Q: What does HSE06 give for HgI₂Te₂Zn₂ in P4̄m2 (carriers: both)?
A: The HSE06 hole complexity factor is 0.9, the assured hole Fermi surface complexity factor (HSE06) is 0.9, the min[E_VB1(k) − E_VB2(k)] for the top two valence bands near the VBM (HSE06) is 0.16 eV and the HSE06 mean effective mass m* of the heavier charge carrier is 0.57 m0.

Task: estimate the r2SCAN+rVV10 result for GaInS₂ in Pnma (temperature: 300).
Answer: lattice thermal conductivity along [001] at 300 K obtained by solving the BTE with r2SCAN force constants 4.95 W/m-K

Task: estimate the DD-r2SCANH with spin-orbit coupling result for AgKO₄Y₂ in P3̄m1.
Answer: DD-r²SCANH direct–fundamental gap difference Eg,dir − Eg 0.30 eV

Q: What does r2SCAN give for a (011̄2)-oriented surface of CdNi₂O₄ in R3̄m?
A: The surface energy γ is 1.02 J m-2.